Ti5Co4Pt [P4/mmm]
functional: PBEsol+DMFT
theoretical energy gap: 0.00 eV

WPtGe [Pnma]
functional: PBEsol
average DOS within approximately ±0.4 eV of the Fermi level: 0.639 states/eV per atom
Hill shear modulus: 67.04 GPa
Young's modulus (Voigt–Reuss–Hill average): 184.5 GPa
Poisson's ratio (Hill): 0.376
polycrystalline longitudinal sound velocity: 4.501 km s⁻¹
aggregate shear-wave velocity VS: 2.007 km s⁻¹

LiSr2AgP2 [Amm2]
functional: WC
harmonic mean of the directional hole effective masses: 0.197 m₀

HfZr2N2 [Immm]
functional: r2SCAN+SOC
E_form: -1.58 eV per atom

Mg2Pb3S3Se2 [Imm2]
functional: r2SCAN+D3(BJ)
harmonic mean of the directional hole effective masses: 0.262 m₀

ZnMnO2F2 [Cmmm]
functional: r2SCAN+rVV10
average DOS within approximately ±0.2 eV of the Fermi level: 0.418 states/eV per atom
near-EF spin polarization: 92.42 %
maximum local spin moment: 2.884 μ_B

Ta2TiVO8 [Cmmm]
functional: r2SCAN
atomic volume: 11.2 Å3/atom

Sb4O2S2TeSe [P-1], P-1-ordered, unlike-pair fraction 67%
functional: MACE-MPA-0+D3(BJ) (machine-learned potential)
energy relative to the Cm ordering: 3.311 meV per atom